At the LDA level, trigonal Si₃Ge₂Sn [P3m1, No. 156] shows a min. optical phonon freq. at Γ (imag. as negative) of 56.86 cm-1.
According to PET-OMat-S (machine-learned potential), cubic Laves phase ScAl₂ (+4.5% biaxial strain in the (001) plane) has a min. optical phonon freq. at Γ (imag. as negative) of 135.4 cm-1.
According to GGA-PBEsol, rhombohedral LiNaClBr [R3m, No. 160] has a min. optical phonon freq. at Γ (imag. as negative) of 90.51 cm-1 and an average electronic part of the relative permittivity of 3.009.
At the EAM (force field) level, cubic Co-Cu compound CoCu₃ [Pm3̄m, No. 221] shows a min. optical phonon freq. at Γ (imag. as negative) of 178.8 cm-1.
According to PET-MAD-S 1.6+D3(BJ) (machine-learned potential), a two-dimensional crystal of HfSTe (+1.5% biaxial strain in its plane) has a min. optical phonon freq. at Γ (imag. as negative) of 67.52 cm-1.
At the SevenNet-0+D3(BJ) (machine-learned potential) level, NaLiTa2O6 [Pmm2] shows a min. optical phonon freq. at Γ (imag. as negative) of 69.38 cm-1.
At the MACE-MPA-0 (machine-learned potential) level, tetragonal strontium titanium lead oxide (Sr₂TiPbO₆) [I4/m, No. 87] shows a min. optical phonon freq. at Γ (imag. as negative) of -73.42 cm-1.
At the revTPSS level, cubic strontium titanium oxide [Pm3̄m, No. 221] shows a min. optical phonon freq. at Γ (imag. as negative) of 117.5 cm-1.
According to SevenNet-l3i5 (machine-learned potential), tetragonal strontium lead tin oxide (SrPbSn₂O₆) [I4̄2m, No. 121] has a min. optical phonon freq. at Γ (imag. as negative) of -94.86 cm-1.
At the r2SCAN+rVV10 level, 2H-chromium diselenide (+2% biaxial strain in the (0001) plane, other dimensions held) shows a min. optical phonon freq. at Γ (imag. as negative) of 22.80 cm-1.
At the MACE-MPA-0 (machine-learned potential) level, rhombohedral yttrium orthoscandate [R3c, No. 161] (on the lattice of YLuO3) shows a min. optical phonon freq. at Γ (imag. as negative) of 135.7 cm-1.
At the GGA-PBE level, rhombohedral perovskite potassium niobium oxide (+0.8% biaxial strain in the (0001) plane) shows a min. optical phonon freq. at Γ (imag. as negative) of 166.3 cm-1.
At the PET-OMat-S (machine-learned potential) level, TlAsS2 [R-3m] shows a min. optical phonon freq. at Γ (imag. as negative) of -68.48 cm-1.
According to PET-MAD-S 1.6 (machine-learned potential), hexagonal Na₆SbBi [P6̄m2, No. 187] (-1% uniaxial strain along [0001]) has a min. optical phonon freq. at Γ (imag. as negative) of 37.29 cm-1.
At the MACE-MPA-0 (machine-learned potential) level, RbV2O5 [Pmmn] shows a min. optical phonon freq. at Γ (imag. as negative) of 52.95 cm-1.
According to GGA-PBEsol, orthorhombic ordered Ge₀.₅Si₀.₅O₂ [Cmmm, No. 65] (+1% biaxial strain in the (001) plane) has a min. optical phonon freq. at Γ (imag. as negative) of 184.8 cm-1, an average electronic part of the relative permittivity of 3.910 and a directionally averaged long-wavelength refractive index of 1.978.
At the rev-vdW-DF2 level, Bi2S3 [R-3m] (+1.5% biaxial strain in the (0001) plane) shows a min. optical phonon freq. at Γ (imag. as negative) of 40.62 cm-1.
At the SevenNet-l3i5 (machine-learned potential) level, monoclinic Mg₂GeSiO₆ [Cc, No. 9] shows a min. optical phonon freq. at Γ (imag. as negative) of 94.70 cm-1.
According to MACE-MPA-0 (machine-learned potential), orthorhombic Fe-Ir-Ni compound FeIrNi [Imm2, No. 44] (remark: not the ground state) has a min. optical phonon freq. at Γ (imag. as negative) of 117.2 cm-1.
At the GGA-PBEsol level, ZrTi3O8 [C222] shows a min. optical phonon freq. at Γ (imag. as negative) of 81.25 cm-1, an average electronic part of the relative permittivity of 6.094 and a directionally averaged long-wavelength refractive index of 2.469.
According to rev-vdW-DF2, HfSSe [C2/m] (at 6 GPa) has a min. optical phonon freq. at Γ (imag. as negative) of 60.30 cm-1.
At the PBE+D3(BJ) level, trigonal HfZrS₃Se [P3m1, No. 156] (+1% uniaxial strain along [0001]) shows a min. optical phonon freq. at Γ (imag. as negative) of 25.76 cm-1.
According to GGA-PBEsol, rhombohedral Ni-Ag compound NiAg [R3̄m, No. 166] has a min. optical phonon freq. at Γ (imag. as negative) of 113.6 cm-1.
According to GGA-PBEsol, TaB2 [P63/mmc] has a min. optical phonon freq. at Γ (imag. as negative) of 92.48 cm-1.